DFT results

Calculations on SrAg2 [Imma] with DFT (r2SCAN) yield a formation energy of -0.29 eV per atom. With AMSET without the carriers' screening of phonons (r²SCAN's bands fitted to HSE06's, with spin-orbit coupling), we obtain for Mg2ZnAs2 [P3m1] a mobility of electrons at 900 K by AMSET of 43 cm²/(V s), a peak power factor with electrons at 900 K by AMSET of 30.0 μW/(cm K²), a Seebeck coefficient with 10¹⁹ electrons per cm³ at 900 K by AMSET of -399 μV/K, a peak figure of merit with electrons at 900 K for an assumed lattice of 1.31, a mobility of electrons at 900 K by AMSET along the second-best axis of 44 cm²/(V s) and a rate at which polar phonons scatter electrons in the pure crystal at 900 K of 151.2 per ps. Calculations on ReIr [P-6m2] with DFT (r2SCAN) yield a bulk modulus of 398 GPa. Calculations on SrSe3 [Pc] (plane: (1 0 -1), donors: 10, acceptors: 10, bias: 0.3, permittivity: 13.6) with HSE06 with spin-orbit coupling yield a calculated excess of its least direct gap over that gap of 0.04 eV and a density-of-states mass of the n side's electrons of 1.28 mₑ. Calculations on Ta4FeGa [P3m1] with DFT (r2SCAN) yield a formation energy of -0.04 eV per atom. With r²SCAN+U, we obtain for ZnCrP2O7 [P-1] a calculated band gap of 2.46 eV. Calculations on Co3Ni13 [Im-3m] with r²SCAN+rVV10 yield a ratio of the second-greatest to the greatest of the three principal plasma energies of 1, a share of sunlight that a flat surface absorbs of 26 %, a plasmonic quality −ε1/ε2 at 800 nm of 0.69, a reflectance at 800 nm of 73 % and a contrast of the reflectance between polarisations at 800 nm of 0 points. With HSE06, on the structure from r²SCAN+U, of the electrons alone, at long wavelengths, we obtain for Fe3PaO8 [Cmmm] a birefringence of 0.501 and a refractive index of 2.710. Calculations on Tc8Co [I4/mmm] with DFT (r2SCAN) yield a density of 11.20 g/cm³, an energy above competing phases of 86 meV/atom, a cohesive energy of 6.00 eV/atom and a states at Fermi level of 0.94 per eV per atom. With DFT (r2SCAN), we obtain for V6Cr5Al [Immm] a magnetic moment of 0.09 μB per atom. Calculations on CdSiP2 chalcopyrite with r²SCAN+rVV10 with independent particles and HSE06's gap yield a spread of the onset of absorption between polarisations of 0.01 eV, an electronic permittivity by independent particles of 9.16 and an absorption coefficient at 589 nm of 0.00 per μm. Calculations on ScPtAl [P63/mmc] with r²SCAN, with independent particles yield a film's extinction coefficient k at 365 nm of 2.29 and a film's refractive index n at 365 nm of 2.23.